reaction Rh(CH2CHCH2)(CO)2* → Rh(CH2CCH2)(CO)2* + H* on Si-terminated MnP-type RhSi(011) (axes b < a < c) precovered with 7.6 CH3 per nm², 1.58 nm² cell by optB88-vdW//rev-vdW-DF2 (remark: the same calculation in rev-vdW-DF2 missed its lab check on clean surfaces' barriers; the layer rearranges into a higher form than its reference, and a lower one may exist; the barrier may be far too high, as the path may not begin at the reactant's lowest pose; the search may have missed a lower arrangement of the layer; the barrier may be too low, as DFT didn't follow the whole path) => ETS − EIS, with the adsorbed reactant as initial state 1.94 eV
free-standing ZrO2 slab (parent phase: polar orthorhombic Pca21, orientation: (111), cation layers: 3), polar axis c, with 4 H2O taken up on each face and 1 × (H⁺ taken off on the positive face and H⁺ added on the negative face) per 46 Å² cell by PBEsol on r2SCAN+rVV10 geometries (remark: not checked against measurements; some molecules are loosely bound and turn easily; sensitive to the arrangement of H) => difference in vacuum energy level, positively poled face minus negatively poled face 0.72 eV
the gas-phase ligand exchange Sc(Me-amd)Cp2 + SiH3N(CH3)2 → Sc(N(CH3)2)Cp2 + SiH3N(C(CH3)(NCH3))(CH3), Me-amd: N,N'-dimethylacetamidinate by r2SCAN-D4//ωB97X-D3(BJ) (remark: not checked against measurements) => enthalpy of reaction at 298 K 109.1 kJ/mol
a-InGaZnO4 (6.9 OH/nm²), reaction O-H* + W(NtBu)2(NMe2)2 → O-W(NtBu)2(NMe2)* + HNMe2 (first ligand exchange), 1.16 nm² cell by HSE06-D3(BJ)//r2SCAN+rVV10 (remark: r2SCAN+rVV10 missed its lab check on barriers; crowded by its periodic images; one patch of a glass that a learned potential made) => forward barrier from the adsorbed state 0.17 eV, ETS relative to the separated reactants -1.31 eV, back-reaction barrier from the surface-bound products 0.69 eV
bixbyite indium(III) oxide [No. 206], C at the O position, net spin 1 μB at charge +3 and 0 μB at charge +2 by HISS (remark: it has rearranged away from the named sites; a lower state was found; one charge is never the lowest (negative U); the host also self-traps holes; such values missed their lab check) => 0 K emission peak width (FWHM) for capture of a VBM hole by the +2 charge state 0.37 eV
zb ZnO with 8.33% anion substitution by S, stress-free, Zn48O44S4 cell by LDA (remark: not checked against measurements) => lattice constant a 4.553 Å
3C-SiC (F-43m) with Tl on 1.56% of the C sites (7.6×10²⁰ cm⁻³), periodic array of neutral dopants, at the undoped r2SCAN lattice, no spin-orbit coupling by TASK on r2SCAN geometries (remark: not checked against measurements) => calculated Δ(EC − EV) on doping for the host-like band edges 0.102 eV
cubic zirconium mononitride [No. 225], Be diffusion via vacancies, on N's site, paired with a vacancy of N by optB86b-vdW on r2SCAN geometries (remark: not checked against measurements; activation energies built on it missed their lab check) => migration barrier in all three dimensions 3.26 eV, maximum saddle-point energy of the dopant-moving jumps, with the lowest dopant–vacancy pair as zero 3.26 eV
orthorhombic titanium disilicide [No. 63], interstitial S (S_{i}) diffusion, on the way S takes a site of Si and pushes that atom out, in the fastest direction, along [001], under 1 bar of S2, as if the solution stayed dilute and no compound formed by PBEsol + harmonic transition-state theory on rescaled r2SCAN geometries and vibrations (remark: not checked against measurements; an unconverged hop may be higher) => log10 P (permeability in atoms/m/s, T = 100 °C) -46.8, log10 P (permeability in atoms/m/s, T = 400 °C) -18.2, log10 P (permeability in atoms/m/s, T = 800 °C) -4.9
silicon on the carbon site near the interface of SiO2 with the polar faces of 4H-SiC (model 3), 6.4 Å into the 4H-SiC from interface 1, the Si face, (0001), of 4H-SiC against SiO2, at a site bonded to 4 Si by HSE06 (remark: one site in one model) => total spin magnetization in charge state +2 0.00 Bohr magnetons, shortest bond length of the Si atom, to Si, charge state +2 2.175 Å, partial charge of the silicon atom from intrinsic atomic orbitals, charge state +2 -0.01 e
bare monoclinic HfO2(-111), N atom (in C8H24N4Ta; bonded to 2 C and Ta, and to Hf of the surface; one of 2 alike) of the adsorbed product of the step Ta(NMe2)5 → Ta(NMe2)4* + NMe2*, coverage 0.76 per nm² by r2SCAN ΔSCF on r2SCAN+rVV10 geometries (remark: not checked against measurements; the product may have lower forms) => N 1s core-level shift referenced to N with 2 C neighbours and one Ta neighbour in Ta(NMe2)5 vapour, averaged over 5 such atoms 0.59 eV, ΔEIS(N 1s) relative to N bonded to 2 C and Ta in gaseous Ta(NMe2)5, averaged over 5 such atoms 1.51 eV, screening contribution to the N 1s binding-energy shift relative to N bonded to 2 C and Ta in pentakis(dimethylamido)tantalum vapour, averaged over 5 such atoms -0.92 eV
the reaction NH3* → NH2* + H* on Mo(321) precovered with 3.6 N(CH3)2 per nm², 1.11 nm² cell by r2SCAN+rVV10//rev-vdW-DF2 (remark: not checked against measurements) => energy change of the surface reaction, each species adsorbed on its own -1.57 eV
wurtzite GaN with 16.7% Zn and 16.7% Si on the cation sublattice, (0001) film at 0% biaxial strain, one quasi-random Ga32Zn8Si8N48 cell, lowest unconstrained path found for polarization reversal in 48 formula units by r2SCAN (remark: not checked against measurements) => polarization switching barrier 108.9 meV per formula unit
β-Si3N4 [P63/m], Al on Si's site next to Al on Si's site, in its lowest form at each charge by HSE06 (remark: the pair may not be bound; not checked against measurements) => lowest principal value of the defect elastic dipole, q = -2, Fermi energy at the valence-band maximum (expansion positive) 12.3 eV, second-largest principal value of the elastic dipole tensor Pij at q = -2 with the Fermi level at the valence band edge (positive sign for expansion) 14.7 eV, largest elastic dipole eigenvalue at charge -2, Fermi energy at the valence-band maximum (positive if the lattice expands) 19.6 eV
cubic aluminum [No. 225], complex of two manganese atoms replacing two aluminum atoms, 108-site supercell by RPBE on rescaled r2SCAN geometries (remark: not checked against measurements; may not be converged with the k-mesh; only an order of magnitude, with no vibrational entropy) => log10 of the equilibrium association constant K = [XY]/([X][Y]) in dilute solution at 100 °C (pair and free-solute concentrations per host atom) 1.9, log10 of the equilibrium association constant K = [XY]/([X][Y]) in dilute solution at 400 °C (pair and free-solute concentrations per host atom) 1.6
amorphous In-Ga-Zn oxide (In:Ga:Zn = 3:1:2), Ga atom (bonded to 4 O; 3.07 Å from the defect) at an O vacancy holding two H (charge 0; as two H on metals; the missing O was bonded to 2 In, 1 Ga and 1 Zn; nearest metals In at 2.0 Å, In at 2.2 Å, Ga at 2.3 Å, Zn at 2.8 Å and Ga at 3.3 Å) by r2SCAN (remark: such values missed their lab check; a learned potential made the glass; includes a lasting rearrangement of the glass) => ⁷¹Ga quadrupole coupling C_Q (eQV_zz/h) 22.4 MHz, asymmetry parameter of the nuclear quadrupole interaction 0.14
beta-gallium(III) oxide, Li at the Ga position, charge 0, spin 1, on the Ga site with 4 O at a mean 1.84 Å, about C1 symmetry, nucleus: Li with 4 O at 1.81 to 1.97 Å, part of the defect, 1.97 Å from the atom with the most spin by DD-PBE0 on HSE06 geometries => isotropic HFCC of ⁷Li -2.97 MHz, lithium-7 axial hyperfine parameter (A∥ − a_iso)/2 -1.55 MHz, quadrupole coupling constant χ(⁷Li) 0.19 MHz, local spin population from Voronoi analysis -0.005 electrons
amorphous InGaZnO_x (In/Ga/Zn molar ratio 4/1/1), Ga atom (bonded to 5 O at 1.88 to 2.22 Å), defect-free, quenched sample 5 by r2SCAN with semicore states (remark: such values missed their lab check; a learned potential made the glass) => ⁷¹Ga quadrupole coupling C_Q (eQV_zz/h) -12.0 MHz
monoclinic cobalt monogermanide, averaged over orientations, single crystal with fully diffuse surfaces by r2SCAN + a Boltzmann size-effect model (remark: not checked against measurements; its bulk resistivity comes from a calculation that missed its lab check) => electrical resistivity at T = 295 K for a square cross-section interconnect line with 5 nm width 75.6 uOhm cm, electrical resistivity at T = 295 K for a square cross-section interconnect line with 10 nm width 53.0 uOhm cm, electrical resistivity at T = 295 K for a square cross-section interconnect line with 20 nm width 41.6 uOhm cm, electrical resistivity at T = 295 K for a square cross-section interconnect line with 50 nm width 34.9 uOhm cm
amorphous In-Ga oxide (In:Ga = 1:1), O atom (bonded to 2 In and 1 Ga; 3.46 Å from the defect) at an O vacancy with one H 3.2 Å away (charge -1; as H on metal; the missing O was bonded to 3 In and 1 Ga; the metals nearest to the vacant site are Ga at 1.7 Å, In at 1.8 Å, In at 2.5 Å, Ga at 3.6 Å and Ga at 3.7 Å) by HSE06 on r2SCAN geometries (remark: such values missed their lab check; a learned potential made the glass; metals trap two of the electrons, and in HSE06 such forms are almost never as stable as charge +1) => ¹⁷O quadrupole coupling constant (C_Q) 5.63 MHz
MFM capacitor at 0 V (ferroelectric: Pca21 Hf0.5Zr0.5O2 (111), both electrodes: Ir (111)), 6 cation planes thick, ordered alloy, fcc Ir strained to fit the film, abrupt single-domain model, polarization counted from cubic fluorite, with 1/2 N added for each outermost cation at its top interface, polarized away from the top interface, at the interface that the polarization points away from by r2SCAN+rVV10 (remark: not checked against measurements) => maximum height of the film's O atoms above its outermost cation plane 1.29 Å
amorphous InGaZnO_x (In/Ga/Zn molar ratio 1/3/6), O atom (bonded to 1 Ga and 2 Zn; 3.95 Å from the defect) at an O vacancy (charge +2; the missing O was bonded to 1 Ga and 3 Zn; nearest metals Zn at 2.2 Å, Ga at 2.3 Å, Zn at 2.5 Å, Zn at 2.6 Å and Ga at 3.1 Å) by LAK on r2SCAN geometries (remark: such values missed their lab check; a learned potential made the glass; includes a lasting rearrangement of the glass) => ¹⁷O quadrupole coupling constant (C_Q) 4.90 MHz
O at the coincidence interface of Cu(111) with W(110), one solute atom per 1.11 nm², matched at 10:8 surface cells, rotated by 5.3°, W strained by -0.3% and -2.3% by r2SCAN (remark: not checked against measurements; an idealized interface, with no sites tried inside the W; the conductor would break within itself first) => free-surface segregation energy from an interstitial site in bulk Cu (negative if bound) (solute on the W fracture surface) -4.31 eV
electron-induced dipolar dissociation of gaseous CHF2CF2CHF2 into F⁻ and CHF2CFCHF2⁺, parent molecule: 1,1,2,2,3,3-hexafluoropropane by CCSD(T)//ωB97X-D3(BJ) (remark: not checked against measurements) => thermochemical threshold Eth(0 K) 11.11 eV